Simulation summary

formula & functional & breaking C-H bond distance at the TS [Å] & abs(ν_imag) at the TS, rigid slab [cm⁻¹] & net charge on the adsorbate at the saddle point (Bader partitioning) [e] & ΔZPE‡ (forward) [eV] \\
\hline
elementary step cyclo[C(CH(CH3)2)CHCHC(CH2)CHCH]* -> cyclo[C(C(CH3)2)CHCHC(CH2)CHCH]* + H* on the Ru(0001) surface & rev-vdW-DF2 & 1.43 & 601 & -0.48 & -0.11 \\